DFT results

compound  space group  system  functional  remark  result
ScOBr  C2/m  -  revTPSS  doubtful  hole mass (harmonic mean over directions) 1.305 m_e
C$_6$H$_{14}$P$_4$O$_4$Te$_2$  P$\bar{1}$, #2  ε$_{biax}$ = -1.2% in the (001) plane  r2SCAN+D3(BJ)  -  hole mass (harmonic mean over directions) 1.907 m_e
Pb3SnSeTe3  R3m  -  LDA  doubtful: the gap is so narrow that the bands may be inverted  hole mass (harmonic mean over directions) 0.059 m_e
C$_2$H$_3$P$_5$O$_2$  P2$_1$2$_1$2$_1$, #19  -  TASK  -  hole mass (harmonic mean over directions) 2.224 m_e
ordered ZnS$_{0.75}$Te$_{0.125}$Se$_{0.125}$  Pm, #6  -  r2SCAN  -  hole mass (harmonic mean over directions) 0.455 m_e; median energy of the optical transitions 6.371 eV
GaAlPAs  P3m1  +1.5% biaxial strain in the (0001) plane  PBEsol+D3(BJ)  -  hole mass (harmonic mean over directions) 0.212 m_e; energy relative to the unstrained cell 5.190 meV/atom; mean in-plane stress, positive in tension 2.638 GPa
half-Heusler VCoGe  -  -  AM05  doubtful  hole mass (harmonic mean over directions) 1.480 m_e
B2 CsBr  -  ε$_{biax}$ = -0.8% in the (110) plane  vdW-DF2  doubtful  hole mass (harmonic mean over directions) 1.394 m_e
ordered Mg$_{0.5}$Cd$_{0.5}$S  P3m1, #156  +2% (10$\bar{1}$0) biaxial strain, out-of-plane dimension fixed  LDA  -  hole mass (harmonic mean over directions) 0.482 m_e; energy relative to the unstrained cell 7.812 meV/atom; mean in-plane stress, positive in tension 2.621 GPa
In4GaAlP6  Cm  -  PBEsol  -  hole mass (harmonic mean over directions) 0.176 m_e
Ca$_2$Zr$_2$S$_3$O$_3$  Fmm2, #42  -  PBEsol  doubtful  hole mass (harmonic mean over directions) 0.714 m_e
Ba$_2$Pb$_4$TiO$_8$  I4/mmm, #139  -  PBEsol  -  hole mass (harmonic mean over directions) 0.302 m_e; median energy of the optical transitions 3.962 eV